Task: estimate the rev-vdW-DF2//r2SCAN+rVV10 result for the reaction [I]* + Hf(NMe2)4 → NMe2* + [I]Hf(NMe2)3 (Hf(NMe2)4 = tetrakis(dimethylamido)hafnium) at a full inhibitor layer of iodoethane (bound by EtI → C2H5* + I*; 1.7 per nm²), less one molecule per cell, on amorphous HfO2 with 6.7 OH per nm² (1.19 nm² cell) (remark: not checked against measurements; one patch of a glass that a learned potential made; other bonds change too; the separated products may be too high).
Answer: ΔE_rxn (separated reactants → separated products) -0.69 eV

Task: estimate the r2SCAN+rVV10//rev-vdW-DF2 result for the reaction AlCpI* → Al(Cp)* + I* on Al-terminated Al3Ti(110) (remark: the same calculation in rev-vdW-DF2 missed its lab check; only an estimate, as no saddle converged).
Answer: activation barrier relative to the adsorbed reactant 0.29 eV

Q: What does r2SCAN on r2SCAN+rVV10 geometries give for one CO molecule in compacted SiO2 glass (lowest-energy site in one cell, centered 2.56 Å from the nearest atom of the pristine glass, shortest contact C–O 2.69 Å) (remark: not checked against measurements; the glass is a bond-switching model)?
A: The incorporation energy E_inc (free-gas reference, negative means bound) is 0.19 eV.

Q: What does RPBE + Boltzmann transport with electron-phonon scattering give for Al2 Li1 Rh1 (space group Fm-3m, cubic) (remark: the same calculation in r2SCAN missed its lab check on Hall coefficients for a constant mean free path)?
A: The weak-field ordinary Hall coefficient at 295 K is 0.711 ×10⁻¹⁰ m³/C and the phonon-limited Hall mobility μH at 295 K is 7.7 cm²/(V s).

Q: What does HISS give for an In vacancy in CuAu-I ordered In0.5Ga0.5As (space group P-4m2, tetragonal) (spin magnetic moments of 2 and 1 μB in charge states -1 and -2, respectively) (remark: such values missed their lab check)?
A: The Franck–Condon shift dFC in charge state -1, from the geometry of charge state -2 is 0.20 eV, the S (q = -1, from the q = -2 geometry) is 18, the ħω_eff, charge state q = -1, along the -1/-2 configuration coordinate is 11 meV, the Franck–Condon shift dFC in charge state -2, from the geometry of charge state -1 is 0.34 eV, the S (q = -2, from the q = -1 geometry) is 27 and the ħω_eff, charge state q = -2, along the -1/-2 configuration coordinate is 12 meV.

Q: What does GGA-PBEsol give for Ni_6 supported on bare W2N(001) with the tetragonal β-Mo2N structure (lowest-energy geometry found, no chemical reaction with the support) (remark: the same calculation in r2SCAN+rVV10 missed its lab check; rests on an intact structure that is metastable against reacting with the surface; the surface is metastable, as it has a lower form; the flat form isn't level)?
A: The Eb = [n E_adatom/slab − E_cluster/slab − (n − 1) E_slab]/n is 0.02 eV, the energy required to detach a single atom from the cluster onto the bare surface as an isolated adatom is -0.02 eV, the E_f/atom, referenced to the bulk metal is 0.20 eV, the per-atom atomization energy of the supported cluster, to free atoms and the bare surface is 5.26 eV, the energy to split into supported clusters of 4 and 2 atoms is 0.69 eV and the energy to split into supported clusters of 3 and 3 atoms is 0.00 eV.

Q: What does r2SCAN on HSE06 geometries give for B on C's site next to interstitial F in 4H-SiC (space group P63mc) (4H polytype, charge +1, spin 1/2, on the quasi-cubic site of C, about Cs symmetry, nucleus: Si with 3 C at 1.84 to 1.87 Å and 1 B at 2.08 Å, 2.08 Å from the atom with the most spin) (remark: the isotropic part lacks core polarization)?
A: The ²⁹Si isotropic hyperfine coupling constant is -41.1 MHz and the anisotropic HF interaction constant b for ²⁹Si (defined by A∥ = a + 2b) is -27.2 MHz.

Task: estimate the HSE06+D3(BJ)//r2SCAN+rVV10 result for one adsorbed Rh atom on the bare (10-10) surface of GaN (no reaction with the surface) (remark: the same calculation in r2SCAN+rVV10 missed its lab check).
Answer: binding energy relative to the free atom (positive = bound) 2.84 eV